Calculated properties

formula; symmetry; system; theory; remark; mean electron effective mass [electron masses]; measured
Ba3HfTi2O9; Amm2; -; DFT-PBEsol; -; 0.81; -
GeSi2O6; C222; +0.5% uniaxial strain along [001]; DFT (LDA); -; 0.54; -
V2O5; -; atomically thin sheet; DFT-PBE; -; 2.34; -
YScGaN3; Imm2, no. 44; -; AM05; -; 0.34; -
HfSiC2; P3m1, no. 156; ε_[0001] = +2%, uniaxial; DFT-PBE; doubtful; 0.37; -
Zr2TiSiO8; Cmmm, no. 65; -; DFT-r2SCAN; doubtful; 1.73; -
α-cristobalite SiO2; P41212; +3.38% shear strain between [110] and [001]; DFT-PBEsol; -; 0.54; SiO2 (amorphous): electron mass 0.5 m_e (film, tunnelling effective mass, thermally grown thin oxide, Fowler-Nordheim tunnelling)
TiSi5N8; F-43m, no. 216; -; DFT (LDA); -; 1.43; -